Computed values

DFT (LDA) gives Fr2Cs2CuBr3 [Cmmm] (remark: doubtful: it includes the strain energy of another functional's geometry) an energy of mixing from Fr4CuBr3 and Cs4CuBr3 in the Cmmm structure of -0.914 meV/atom.